First-principles data

Q: What does optB88-vdW//rev-vdW-DF2 give for CF3C(O)2CC(CF3)O(a) → CC(CF3)O(a) + CF3C(O)O(a) on the rhodium (211) surface (remark: the same calculation in rev-vdW-DF2 missed its lab check)?
A: The energy barrier for the surface reaction from the adsorbed initial state is 0.29 eV.

Task: estimate the r2SCAN+rVV10//rev-vdW-DF2 result for the surface reaction CNH2_ads → CNH_ads + H_ads on C54-type TiSi2(131) terminated by both Si and Ti atoms (axis convention a < b < c) (remark: the same calculation in rev-vdW-DF2 missed its lab check).
Answer: energy barrier for the surface reaction from the adsorbed initial state 1.34 eV

Task: estimate the r2SCAN+rVV10//rev-vdW-DF2 result for the reaction CH2CCHC* → CH2C* + CHC* on Si-terminated PtSi(011) (axes b < a < c) (remark: the same calculation in rev-vdW-DF2 missed its lab check).
Answer: energy barrier for the surface reaction from the adsorbed initial state 1.85 eV

Task: estimate the optB88-vdW//rev-vdW-DF2 result for CH2C(O)CHCCHC* dissociation to CHC(O)CHCCHC* + H* at the (0001) surface of ruthenium (remark: the same calculation in rev-vdW-DF2 missed its lab check).
Answer: energy barrier for the surface reaction from the adsorbed initial state 0.91 eV

Q: What does r2SCAN+rVV10//rev-vdW-DF2 give for the dissociation of adsorbed CH2NH into adsorbed CH2N and H on the N/Ti-terminated TiN(100) surface (remark: the same calculation in rev-vdW-DF2 missed its lab check)?
A: The energy barrier for the surface reaction from the adsorbed initial state is 1.14 eV and the apparent activation barrier, referenced to the gas-phase reactant is 0.00 eV.

Q: What does optB88-vdW//rev-vdW-DF2 give for the bond-breaking step BH3* → BH2* + hydrogen adatom on molybdenum (110) with a preadsorbed (CH3)3CN density of 2.9 nm⁻² (surface cell area 1.75 nm²) (remark: the same calculation in rev-vdW-DF2 missed its lab check on clean surfaces' barriers; the barrier may be too high, as the path starts above the reactants' lowest state)?
A: The energy barrier for the surface reaction from the adsorbed initial state is 0.45 eV and the reverse activation barrier from the separately adsorbed products is 0.65 eV.

Q: What does rev-vdW-DF2 give for H loss from CH2C* to give CHC* and H* on the Si-terminated (10-11) facet of hexagonal-phase MoSi2 (remark: this method missed its lab check)?
A: The energy barrier for the surface reaction from the adsorbed initial state is 1.41 eV.

Q: What does rev-vdW-DF2 give for the reaction Zn(N(CH3)2)(C2H5)* → Zn(N(CH3)2)* + C2H5* on W(110) (remark: this method missed its lab check)?
A: The energy barrier for the surface reaction from the adsorbed initial state is 0.32 eV and the apparent activation barrier, referenced to the gas-phase reactant is -2.46 eV.

Q: What does r2SCAN+rVV10//rev-vdW-DF2 give for the fragmentation of adsorbed Ir(C2H4) into one Ir adatom and adsorbed C2H4 on Ir(111) already carrying 3.9 I adatoms per square nanometer (surface cell area 1.03 nm²) (remark: the same calculation in rev-vdW-DF2 missed its lab check on clean surfaces' barriers; DFT didn't follow the whole path)?
A: The energy barrier for the surface reaction from the adsorbed initial state is 1.29 eV and the reverse activation barrier from the separately adsorbed products is 0.69 eV.

Task: estimate the rev-vdW-DF2 result for the reaction Ta(NH)Br5* → Ta(NH)Br4* + Br* on N-terminated ε-TaN(10-11) (remark: this method missed its lab check).
Answer: energy barrier for the surface reaction from the adsorbed initial state 0.02 eV

Q: What does RPBE//rev-vdW-DF2 give for the splitting of surface-bound CHNH into surface-bound HCN and one hydrogen adatom on the nickel/silicon-terminated (010) face of NiSi (b the shortest axis, c the longest)?
A: The energy barrier for the surface reaction from the adsorbed initial state is 1.26 eV.

Q: What does rev-vdW-DF2 give for the reaction Ti(CH3)2Cp2* → Ti(cyclo[CCHCHCHCH])(CH3)2(Cp)* + H* on Al-terminated Al3Ti(110) (remark: this method missed its lab check; it probably has a faster way to split)?
A: The energy barrier for the surface reaction from the adsorbed initial state is 1.19 eV and the apparent activation barrier, referenced to the gas-phase reactant is 0.54 eV.

Task: estimate the r2SCAN+rVV10//rev-vdW-DF2 result for cleavage of hydrogen from surface-bound RuHCl(CO)3, with RuCl(CO)3 and H both staying adsorbed, on RuAl(100) terminated by aluminum (remark: the same calculation in rev-vdW-DF2 missed its lab check; the barrier may be too low, as DFT didn't follow the whole path).
Answer: energy barrier for the surface reaction from the adsorbed initial state 0.76 eV

Task: estimate the RPBE//rev-vdW-DF2 result for SiI3N(C(CH3)(NCH(CH3)2))(CH(CH3)2)* → iPr-amd* + SiI3* on the Co/Si-terminated CoSi(100) surface (iPr-amd: N,N'-diisopropylacetamidinate) (remark: an adsorbate has partly split; a lower, chelated state may have been missed; only an estimate, as no saddle converged).
Answer: energy barrier for the surface reaction from the adsorbed initial state 1.65 eV

Task: estimate the rev-vdW-DF2 result for the reaction chain-C6* → 2 CCC* on Si-terminated tetragonal WSi2(112) (chain-C6: a chain of bare carbon atoms) (remark: this method missed its lab check).
Answer: energy barrier for the surface reaction from the adsorbed initial state 2.54 eV

Q: What does RPBE//rev-vdW-DF2 give for the elementary step SiH3SiH2SiH2* + * → SiH3SiH2* + SiH2* on Si-terminated CoSi2(111) (remark: a pose with a barely broken bond is lower)?
A: The energy barrier for the surface reaction from the adsorbed initial state is 0.24 eV.

Q: What does RPBE//rev-vdW-DF2 give for the dissociation of adsorbed NH3 into adsorbed NH2 and H on the Al/Ir-terminated IrAl(110) surface?
A: The energy barrier for the surface reaction from the adsorbed initial state is 1.09 eV and the apparent activation barrier, referenced to the gas-phase reactant is 0.60 eV.

Q: What does r2SCAN+rVV10//rev-vdW-DF2 give for the reaction H2* → 2 H* on Al-terminated θ-CuAl2(001) precovered with 2.7 (Cp) per nm² (surface cell area 1.83 nm²) (remark: the same calculation in rev-vdW-DF2 missed its lab check on clean surfaces' barriers)?
A: The energy barrier for the surface reaction from the adsorbed initial state is 0.88 eV, the reverse activation barrier from the separately adsorbed products is 1.12 eV and the apparent activation barrier, referenced to the gas-phase reactant is 0.82 eV.

Task: estimate the r2SCAN+rVV10//rev-vdW-DF2 result for the reaction Zn(iPr-amd)(C2H5)* → Zn(C2H5)* + iPr-amd* on Co(0001) (iPr-amd: N,N'-diisopropylacetamidinate) (remark: the same calculation in rev-vdW-DF2 missed its lab check).
Answer: energy barrier for the surface reaction from the adsorbed initial state 0.15 eV and apparent activation barrier, referenced to the gas-phase reactant -2.49 eV

Task: estimate the optB88-vdW//rev-vdW-DF2 result for the reaction cyclo[CH(Si)CHCHCHCH]* → (Cp)* + Si* on Si-terminated MnP-type RhSi(011) (axes b < a < c) (remark: the same calculation in rev-vdW-DF2 missed its lab check).
Answer: energy barrier for the surface reaction from the adsorbed initial state 0.40 eV

Task: estimate the r2SCAN+rVV10//rev-vdW-DF2 result for Mo(HCl)NCl* dissociation to MoNCl* + HCl* on β-Mo2N(001) (Mo/N termination) (remark: the same calculation in rev-vdW-DF2 missed its lab check).
Answer: energy barrier for the surface reaction from the adsorbed initial state 0.37 eV

Q: What does RPBE//rev-vdW-DF2 give for the reaction NHNH* → NHN* + H* on Ni(111)?
A: The energy barrier for the surface reaction from the adsorbed initial state is 1.02 eV and the apparent activation barrier, referenced to the gas-phase reactant is 0.05 eV.

Task: estimate the rev-vdW-DF2 result for the dissociation of adsorbed CH3O into adsorbed HCHO and H on the Al/Co-terminated CoAl(110) surface (remark: this method missed its lab check).
Answer: energy barrier for the surface reaction from the adsorbed initial state 0.79 eV